Q: What does PBEsol give for Ni2Cu3Au3 in P2/m?
A: The cell volume per atom is 13.4 Å3/atom.

Q: What does PBEsol give for La2Sc4As2S in Cm?
A: The cell volume per atom is 23.1 Å3/atom.